First-principles data

At the RPBE level, an ordered alloy with Sc substituting for 1 of 2 Al atoms in AlN (aluminium nitride) (P63mc, No. 186) (hexagonal wurtzite, P3m1-symmetric AlScN2 cell with no net charge, containing pure Sc (0001) atomic layers, stretched along [0001], free of lateral and shear stress) (remark: not checked against measurements; earlier instabilities weren't tested) shows an ideal strength in tension (first peak of the true stress vs. strain curve) of 25.1 GPa, an engineering tensile strain at peak stress of 17.5 % and a relative change in theoretical tensile strength σth vs. the pure host of -29.3 %.